c-sodium tetraselenophosphate by DD-RSH-CAM with spin-orbit coupling => computed excess of the least direct gap over the band gap by DD-RSH-CAM 0.00 eV
NaAlS2 (I-42d) by DD-RSH-CAM => computed excess of the least direct gap over the band gap by DD-RSH-CAM 0.00 eV
NaGaTe2 (I4/mcm) by DD-RSH-CAM with spin-orbit coupling => computed excess of the least direct gap over the band gap by DD-RSH-CAM 0.25 eV
KCdAs (P4/nmm) by DD-RSH-CAM with spin-orbit coupling => computed excess of the least direct gap over the band gap by DD-RSH-CAM 0.02 eV
Cs₂CaThO₄ (Pnnm) by DD-RSH-CAM with spin-orbit coupling => computed excess of the least direct gap over the band gap by DD-RSH-CAM 0.07 eV
KAgH2 (I4/mcm) by DD-RSH-CAM with spin-orbit coupling => computed excess of the least direct gap over the band gap by DD-RSH-CAM 1.83 eV
BiSn₂Se₂Br₃ (Cmc2₁) by DD-RSH-CAM with spin-orbit coupling => computed excess of the least direct gap over the band gap by DD-RSH-CAM 0.00 eV
Ruddlesden-Popper Sr2HfO4 (I4/mmm) by DD-RSH-CAM with spin-orbit coupling => computed excess of the least direct gap over the band gap by DD-RSH-CAM 0.21 eV
BaAl2O(BO3)2 (R32) by DD-RSH-CAM with spin-orbit coupling => computed excess of the least direct gap over the band gap by DD-RSH-CAM 0.02 eV
Ca₂(CN₂)Te (C2/m) by DD-RSH-CAM with spin-orbit coupling => computed excess of the least direct gap over the band gap by DD-RSH-CAM 0.08 eV
CsLuZn₃Se₅ (R3m) by DD-RSH-CAM with spin-orbit coupling => computed excess of the least direct gap over the band gap by DD-RSH-CAM 0.07 eV
Ba₂Sr₂Bi₂O₉ (P3̄m1) by DD-RSH-CAM with spin-orbit coupling => computed excess of the least direct gap over the band gap by DD-RSH-CAM 0.00 eV
K₂Ga₂GeAs₄ (Ibam) by DD-RSH-CAM with spin-orbit coupling => computed excess of the least direct gap over the band gap by DD-RSH-CAM 0.00 eV
InAlCl4 (Pnma) by DD-RSH-CAM with spin-orbit coupling => computed excess of the least direct gap over the band gap by DD-RSH-CAM 0.05 eV
TlBSe₃ (Cc) by DD-RSH-CAM with spin-orbit coupling => computed excess of the least direct gap over the band gap by DD-RSH-CAM 0.50 eV
NaAl₃P₂Se₂ (P4̄m2) by DD-RSH-CAM with spin-orbit coupling => computed excess of the least direct gap over the band gap by DD-RSH-CAM 0.00 eV